Calculated properties

tetragonal Pb2ZnTi (space group P4/mmm, No. 123)
functional: HSE03
calculated band gap: 0.0 eV

orthorhombic BiTl2SbO8 (space group Immm, No. 71)
functional: revTPSS
calculated band gap: 0.0 eV

orthorhombic Rb3CsP2Br10 (space group Pmm2, No. 25)
functional: r2SCAN+D3(BJ)
calculated band gap: 2.5 eV

orthorhombic PtCs2Te2 (space group Immm, No. 71)
functional: HSE06
calculated band gap: 1.8 eV

orthorhombic Mg4SSe3 (space group Amm2, No. 38), (001) biaxial strain, ε = +3.6%
functional: vdW-DF-cx
calculated band gap: 2.6 eV

orthorhombic AlCuSTe (space group Ama2, No. 40)
functional: PBEsol
remark: doubtful: it relaxed to a cell whose proportions differ from the given one's by over 8%
calculated band gap: 0.0 eV

trigonal Fe2SrBa3S9 (space group P3m1, No. 156)
functional: r²SCAN
remark: not the ground state
calculated band gap: 0.0 eV

triclinic Ag2BaGeSSe3 (space group P1, No. 1)
functional: BEEF-vdW
calculated band gap: 0.4 eV

Zr4TaN4 (space group I4/m)
functional: LAK
calculated band gap: 0.0 eV

tetragonal WLaO4 (space group I41/a, No. 88)
functional: PBEsol
calculated band gap: 0.0 eV

trigonal BeSiN2 (beryllium silicon nitride) (space group P3m1, No. 156)
functional: HSE06@PBE
calculated band gap: 4.3 eV

Pd2Se3 (space group R-3m), at 3 GPa
functional: PBEsol+DMFT
calculated band gap: 0.0 eV